Relaxed structures from a DFT study of the reaction Al(C2H5)3* → Al(C2H5)2* + C2H5* on Al-terminated θ-CuAl2(001) precovered with 6.2 I per nm²

They can include metastable forms and reference structures, such as a clean host or a free molecule. Learned potentials proposed many of the starting structures, and made any amorphous part.

A slab (Al64Cu24I9), relaxed in rev-vdW-DF2 with the first 48 atoms held:
97
Lattice="12.0884 0 0 0 12.0884 0 0 0 27.5" pbc="T T F"
Al 3.979 0.957 6
Al 10.023 0.957 6
Al 0.957 2.065 6
Al 7.001 2.065 6
Al 5.088 3.979 6
Al 11.132 3.979 6
Al 2.065 5.088 6
Al 8.11 5.088 6
Al 3.979 7.001 6
Al 10.023 7.001 6
Al 0.957 8.11 6
Al 7.001 8.11 6
Al 5.088 10.023 6
Al 11.132 10.023 6
Al 2.065 11.132 6
Al 8.11 11.132 6
Cu 0 0 7.218
Cu 6.044 0 7.218
Cu 3.022 3.022 7.218
Cu 9.066 3.022 7.218
Cu 0 6.044 7.218
Cu 6.044 6.044 7.218
Cu 3.022 9.066 7.218
Cu 9.066 9.066 7.218
Al 2.065 0.957 8.435
Al 8.11 0.957 8.435
Al 5.088 2.065 8.435
Al 11.132 2.065 8.435
Al 0.957 3.979 8.435
Al 7.001 3.979 8.435
Al 3.979 5.088 8.435
Al 10.023 5.088 8.435
Al 2.065 7.001 8.435
Al 8.11 7.001 8.435
Al 5.088 8.11 8.435
Al 11.132 8.11 8.435
Al 0.957 10.023 8.435
Al 7.001 10.023 8.435
Al 3.979 11.132 8.435
Al 10.023 11.132 8.435
Cu 0 0 9.653
Cu 6.044 0 9.653
Cu 3.022 3.022 9.653
Cu 9.066 3.022 9.653
Cu 0 6.044 9.653
Cu 6.044 6.044 9.653
Cu 3.022 9.066 9.653
Cu 9.066 9.066 9.653
Al 11.162 3.958 10.722
Al 6.972 8.144 10.72
Al 2.123 11.194 10.694
Al 9.986 0.963 10.803
Al 6.994 2.066 10.847
Al 9.958 6.934 10.786
Al 8.093 11.125 10.836
Al 4.009 0.972 10.942
Al 0.95 2.076 10.904
Al 5.077 3.972 10.902
Al 2.079 5.091 10.869
Al 8.089 5.082 10.9
Al 3.99 7 10.86
Al 0.982 8.133 10.874
Al 5.099 10.017 10.88
Al 11.155 10.035 10.863
Cu 12.049 0.043 12.078
Cu 9.054 3.038 12.114
Cu 6.045 6.045 12.138
Cu 0.024 6.068 12.098
Cu 3.061 9.082 12.106
Cu 9.072 9.085 12.095
Cu 2.996 3.002 12.241
Cu 6.072 12.049 12.176
Al 11.129 8.115 12.982
Al 9.862 11.321 13.037
Al 6.887 3.877 13.182
Al 2.209 6.92 13.155
Al 7.776 7.37 13.245
Al 1.323 10.414 13.187
Al 11.147 2.062 13.286
Al 10.417 4.722 13.252
Al 5.074 8.149 13.331
Al 3.981 11.162 13.3
Al 1.931 1.001 13.369
Al 7.994 1.156 13.444
Al 5.036 1.947 13.379
Al 1.027 4.118 13.405
Al 4.062 5.034 13.363
Al 7.122 10.096 13.409
I 9.155 6.089 15.247
I 0.004 9.26 15.254
I 4.527 0.567 15.7
I 0.5 1.294 15.7
I 5.245 4.557 15.721
I 1.236 5.21 15.824
I 4.138 8.416 15.784
I 8.403 1.972 15.906
I 7.926 10.081 15.906
